trigonal ordered Ge0.875Si0.125 [P3m1], neutral silicon-on-germanium antisite defect (site 5 of 7), periodic cell with 32 atoms | r2SCAN | calculated widest gap in the density of states around EF 0.453 eV | calculated HOMO-LUMO energy gap ΔEHL 0.453 eV
Si3Ge9N16 [P1], Sn substituting for Ge (site 2 of 9), 1 in 9 | HSE06@PBE | calculated widest gap in the density of states around EF 3.836 eV | calculated HOMO-LUMO energy gap ΔEHL 3.836 eV
rhombohedral Al2CTe [R3m], cadmium replacing aluminum (4-fold site), site fraction 1/32 | LDA | calculated widest gap in the density of states around EF 0.225 eV | calculated HOMO-LUMO energy gap ΔEHL 0.000 eV
In3GaSe2S2 [P3m1], neutral S-on-Se antisite (site 2 of 2), 32-atom cell | HSE06@PBE | calculated widest gap in the density of states around EF 1.147 eV | calculated HOMO-LUMO energy gap ΔEHL 1.147 eV